Simulation summary

When an unsupported 8-cation-layer HfO2 (111) slab cleaved from the monoclinic P21/c phase (lateral cell dimensions optimized, as-cut areas used, no adsorbates) is calculated with one-shot HSE06 on r²SCAN+rVV10 orbitals and geometries (remark: not checked against measurements; the k-mesh can miss a band edge), the depth of the bulk conduction band minimum below the mean vacuum level of the two faces is 2.36 eV.

We ran r²SCAN+rVV10 on a free-standing (010) film of 5 cation layers cut from non-polar orthorhombic (Pbcn) Hf0.5Zr0.5O2 (indexed on a 4.9 × 5.7 × 5.2 Å cell, Hf and Zr in alternate planes, bare) (remark: not checked against measurements; the k-mesh can miss a band edge) and found that its electron affinity Eea of the termination with the higher vacuum energy, using the bulk conduction band edge is 2.77 eV and its χ (bulk CBM, lower-E_vac side) is 2.55 eV.

We ran r²SCAN+rVV10 on an unsupported 6-cation-layer ZrO2 (010) slab cleaved from the monoclinic P21/c phase (4 H2O adsorbed on each surface per 27 Å² cell) (remark: not checked against measurements; some molecules are loosely bound and turn easily; sensitive to the arrangement of H; the k-mesh can miss a band edge) and found that its depth of the bulk conduction band minimum below the mean vacuum level of the two faces is 2.72 eV.